DFT results

- (100)-oriented Pb4SnTe5 surface [Immm], d_slab = 9.1 Å: DFT-r2SCAN ionization potential (IP) 4.72 eV
- In2AlN3 [R3]: HLE16 theoretical largest energy gap near the Fermi level 1.423 eV, theoretical E_LUMO − E_HOMO 1.423 eV
- Au6Ag5In, (001)-oriented film, thickness ≈ 12 Å, indexed as {110} in the underlying tetragonal cell: DFT-PBEsol theoretical bandgap energy 0.00 eV
- TiCuAl2 [P1], neutral vacancy on the Cu sublattice, 36 atoms per supercell, pure elements as reference: OFR2 (remark: doubtful: it includes the strain energy of another functional's geometry) ΔEf 1.23 eV
- Be2H3BO5 [P1], two-dimensional crystal, 1 layer thick: GW (G0W0@r²SCAN) (remark: doubtful) theoretical bandgap energy 7.03 eV
- Hf5Si3 [P63/mcm], Fe on the Si site, 16.7% Fe-doped: DFT (LDA) near-Fermi-level density of states (DOS, window half-width ≈ 0.4 eV) 0.765 states/eV per atom, DOS spin polarization near EF -0.39 %, total magnetic moment per cell 0.524 Bohr magnetons, largest local magnetic moment (spin contribution) 0.501 Bohr magnetons
- ScPd14Ag [P4/mmm]: DFT-r2SCAN a 5.556 angstrom, lattice constant c 7.893 angstrom
- ZrCu2Ga [Fm-3m], Hg on the Ga site, 1/8 substitution: BEEF-vdW near-Fermi-level density of states (DOS, window half-width ≈ 0.4 eV) 0.310 states/eV per atom
- Ni2InTe [Pbcm]: DFT-HSE06 near-Fermi-level density of states (DOS, window half-width ≈ 0.4 eV) 0.445 states/eV per atom
- Sc4SnBiN2 [P-6m2]: DFT-PBEsol bulk modulus B0 112 GPa
- TaNbNi2Si4 [P4mm]: EV93 near-Fermi-level density of states (DOS, window half-width ≈ 0.4 eV) 0.530 states/eV per atom, DOS spin polarization near EF -9.93 %, largest local magnetic moment (spin contribution) 0.300 Bohr magnetons
- MgIrP [P21/c]: DFT-r2SCAN enthalpy of formation -0.69 eV per atom